First-principles data

La4PdNiO8 (C2/m) (at 3 GPa) was studied in GGA-PBE (remark: not the ground state), where its distance from Ni to its farthest first-shell neighbor equals 2.184 angstrom and its volumetric strain equals -4.010 %.

Fe3CoNi2 (C2/m) (-1% uniaxial strain along [001]) was studied in GGA-PBE, where its distance from Ni to its farthest first-shell neighbor equals 2.562 angstrom and its average transverse strain equals 0.317 %.

Within GGA-PBEsol, ordered CoNiAs₁.₅P₀.₅ (Pmm2) is found to have a distance from Ni to its farthest first-shell neighbor of 2.524 angstrom.

Co₃Ni₅B₄ (Amm2) (at 4 GPa) was studied in GGA-PBE, where its distance from Ni to its farthest first-shell neighbor equals 2.696 angstrom and its volumetric strain equals -1.498 %.

HfNiSi₂ (Pmn2₁) was studied in GGA-PBEsol, where its distance from Ni to its farthest first-shell neighbor equals 2.582 angstrom.

PdNiGe2 (P21/m) (+3% biaxial strain in the (001) plane) was studied in GGA-PBEsol, where its distance from Ni to its farthest first-shell neighbor equals 2.969 angstrom and its lattice strain perpendicular to the (001) planes equals -3.612 %.

Ru6PdNiSi4 (Pm) (-0.75% biaxial strain in the (001) plane) was studied in GGA-PBE, where its distance from Ni to its farthest first-shell neighbor equals 2.882 angstrom and its lattice strain perpendicular to the (001) planes equals 0.831 %.

CaHfNi₄Si₄ (C2/m) (+2% uniaxial strain along [100]) was studied in GGA-PBEsol, where its distance from Ni to its farthest first-shell neighbor equals 2.325 angstrom and its average transverse strain equals -0.694 %.

MnP-type NiSi (Pnma) (at 2 GPa) was studied in GGA-PBEsol, where its distance from Ni to its farthest first-shell neighbor equals 2.651 angstrom and its volumetric strain equals -1.049 %.

Ni₅S₈ (C2/m) (+1% biaxial strain in the (001) plane) was studied in GGA-PBE, where its distance from Ni to its farthest first-shell neighbor equals 2.679 angstrom and its lattice strain perpendicular to the (001) planes equals -0.645 %.

FeCo₂Ni (C2/m) (-1.5% uniaxial strain along [010]) was studied in GGA-PBE, where its distance from Ni to its farthest first-shell neighbor equals 2.524 angstrom and its average transverse strain equals 0.470 %.

NiFe (C2/m) (-1.6% uniaxial strain along [001]) was studied in GGA-PBE, where its distance from Ni to its farthest first-shell neighbor equals 2.588 angstrom and its average transverse strain equals 0.489 %.

Within GGA-PBEsol, MnFe2Ni9 (Cmmm) is found to have a distance from Ni to its farthest first-shell neighbor of 2.506 angstrom.

CoPt2NiSi4 (Pm) (at 6 GPa) was studied in r²SCAN, where its distance from Ni to its farthest first-shell neighbor equals 2.816 angstrom and its volumetric strain equals -2.791 %.

Within GGA-PBE, IrNi7Ge2Si6 (Pm) (+2% biaxial strain in the (001) plane) is found to have a distance from Ni to its farthest first-shell neighbor of 2.906 angstrom and a lattice strain perpendicular to the (001) planes of -1.971 %.

Ni₃Al₄ (C2/m) (-1.2% biaxial strain in the (100) plane) was studied in GGA-PBEsol, where its distance from Ni to its farthest first-shell neighbor equals 2.490 angstrom and its lattice strain perpendicular to the (100) planes equals 1.693 %.

Hf₂CoNi₃Si₄ (C222) (-0.75% biaxial strain in the (001) plane) was studied in GGA-PBE, where its distance from Ni to its farthest first-shell neighbor equals 2.261 angstrom and its lattice strain perpendicular to the (001) planes equals 0.671 %.

Within GGA-PBEsol, Fe₂CoNi (Pmmm) is found to have a distance from Ni to its farthest first-shell neighbor of 2.497 angstrom.

Ni₃Sn₄ (C2/m) (at 3 GPa) was studied in GGA-PBE, where its distance from Ni to its farthest first-shell neighbor equals 2.749 angstrom and its volumetric strain equals -2.823 %.

Within GGA-PBEsol, CoNiSi₂ (P2₁) (-2.4% uniaxial strain along [100]) is found to have a distance from Ni to its farthest first-shell neighbor of 2.746 angstrom and an average transverse strain of 0.796 %.

Within GGA-PBE, Mn2Fe3Ni5 (P2/m) (-3% biaxial strain in the (001) plane) is found to have a distance from Ni to its farthest first-shell neighbor of 2.546 angstrom and a lattice strain perpendicular to the (001) planes of 1.820 %.

Within GGA-PBEsol, NiCuAl₂ (Imm2) (+0.5% uniaxial strain along [001]) is found to have a distance from Ni to its farthest first-shell neighbor of 2.803 angstrom.

Within GGA-PBEsol, PtNi3Ge2Si2 (Pm) (+3% uniaxial strain along [001]) is found to have a distance from Ni to its farthest first-shell neighbor of 2.856 angstrom and an average transverse strain of -0.978 %.

Within GGA-PBEsol, FeCo₂Ni₄Au (Pmm2) is found to have a distance from Ni to its farthest first-shell neighbor of 2.623 angstrom.